DFT results

HSE06 with spin-orbit coupling predicts that InBi7Ge6O24 (space group R3, No. 146) has a theoretical band-gap energy of 4.0 eV. hybrid DFT (HSE06) gives BaBr2O6 (space group Fdd2, No. 43) a theoretical band-gap energy of 6.1 eV.